LAK on r²SCAN geometries predicts that an O atom (bonded to 4 In; 2.72 Å from the defect) at interstitial H (charge -1; as a hydroxyl; nearest metals In at 2.4 Å, In at 2.6 Å, In at 2.6 Å, In at 2.9 Å and In at 2.9 Å) in In$_{2}$O$_{3}$ in the amorphous phase (remark: such values missed their lab check; a learned potential made the glass; it may ionize in a larger cell; metals trap two of the electrons, and in HSE06 such forms are almost never as stable as charge +1; includes a lasting rearrangement of the glass) has a C_Q(¹⁷O) of 2.58 MHz.

r²SCAN with HSE06 band edges predicts that substitutional niobium on the aluminum site in Y$_{3}$Al$_{5}$O$_{12}$ garnet (at the 16a Wyckoff position with 6 O nearest neighbours, average distance 1.92 Å) (remark: less sure for a partly filled d or f shell; the host's gap may be too narrow) has a trap level E$_{t}$ − E$_{v}$ (+2/+1) of 3.94 eV, a trap depth E$_{c}$ − E$_{t}$ (+2/+1) of 2.32 eV, a trap level E$_{t}$ − E$_{v}$ (+1/0) of 4.86 eV, a trap depth E$_{c}$ − E$_{t}$ (+1/0) of 1.40 eV, a trap level E$_{t}$ − E$_{v}$ (0/-1) of 5.67 eV and a trap depth E$_{c}$ − E$_{t}$ (0/-1) of 0.58 eV.